Calculated properties

Crystal & Symmetry & System & Functional & Remark & Result & measured \\
\hline
monoclinic Al$_{3}$PAsSb & Cm, #8 & - & PET-OMat-S+D3(BJ) (machine-learned potential) & - & softest optical mode frequency at q = 0 (negative if unstable) 38.28 cm⁻¹ & - \\
monoclinic In$_{2}$B$_{2}$AsP$_{3}$ & Pm, #6 & - & GGA-PBEsol & - & bulk modulus B$_{0}$ 91 GPa & - \\
SrCaCl4 & P4/mmm & - & PBEsol+D3 & doubtful: it includes the strain energy of another functional's geometry & E$_{mix}$ (ref. SrCl$_{2}$ and CaCl$_{2}$, both Fm$\bar{3}$m) 6.934 meV/atom & - \\
wurtzite CdS & - & +3% (0001) biaxial strain & PBEsol+D3 & - & calculated E$_{g}$ (direct) 1.215 eV & unstrained CdS (wurtzite, P63mc): band gap = 2.42 eV (at Γ) \\
trigonal indium gallium aluminum arsenide InGaAlAs$_{3}$ & P3m1, #156 & +1.5% uniaxial strain parallel to [0001] & SCAN0 & - & calculated E$_{g}$ (direct) 1.719 eV & - \\
monoclinic InCaO$_{2}$Br & C2/m, #12 & - & r²SCAN & - & formation energy per atom -2.31 eV/atom & - \\
trigonal Ga$_{3}$NPAs & P3m1, #156 & pressurized to 15 GPa & rev-vdW-DF2 & - & near-Fermi-level density of states (DOS, window half-width ≈ 0.2 eV) 0.083 states/eV per atom & - \\
Mn3Mo & Immm & - & GGA-PBEsol & - & lattice parameter a 3.055 Å; b-axis length 3.977 Å; lattice constant c 7.855 Å; calculated density 9.074 g cm⁻³; ⟨d$_{NN}$⟩ 2.483 Å; shortest Mo–neighbor distance in the first coordination shell 2.498 Å & - \\
rhombohedral cesium rubidium tin oxide CsRbSn$_{2}$O$_{3}$ & R$\bar{3}$m, #166 & - & HSE & - & calculated E$_{g}$ 1.80 eV & - \\
tetragonal rubidium gold bromide Rb$_{2}$AuBr & P4/mmm, #123 & - & GGA-PBEsol & without LO-TO splitting & highest phonon wavenumber at q = 0 (without LO–TO splitting) 98 cm⁻¹ & - \\
monoclinic TlWOI$_{2}$Br$_{2}$ & C2/m, #12 & - & optB86b-vdW & - & near-Fermi-level density of states (DOS, window half-width ≈ 0.4 eV) 0.566 states/eV per atom & - \\
tetragonal Hf$_{3}$C$_{2}$N & I4/mmm, #139 & - & HSE & doubtful: it includes the strain energy of another functional's geometry & formation energy per atom -1.43 eV/atom & - \\
orthorhombic HfAgGa intermetallic & Amm2, #38 & - & MS-B86bl & - & formation energy per atom -0.33 eV/atom & - \\
Au3Ag4 & Immm & +3.6% uniaxial strain along [010] & r²SCAN & - & V/N 17.5 Å3/atom & - \\
orthorhombic Ta$_{3}$Ga$_{4}$ intermetallic & Immm, #71 & - & GAM & - & V/N 16.3 Å3/atom & - \\
cubic WCo$_{2}$ intermetallic & Fd$\bar{3}$m, #227 & at the lattice parameters of TaCo$_{2}$ & GGA-PBEsol & - & magnetization M 0.29 μB per atom & - \\